HfSn3O8 (I-42m), at 10 GPa; r²SCAN; length of lattice vector a 4.982 Å; unit-cell parameter c 10.44 Å; ρ 8.491 g cm⁻³; average nearest-neighbor distance ⟨d_NN⟩ 2.003 Å; distance from tin to the closest atom in its first coordination shell 1.965 Å; largest Sn–ligand distance in the first coordination shell 2.023 Å
rutile SnO2 (P42/mnm), -0.75% biaxial strain in the (110) plane; LDA; calculated min. direct gap 1.066 eV [lab value: unstrained SnO2 (rutile, P42/mnm): band gap 3.5 eV]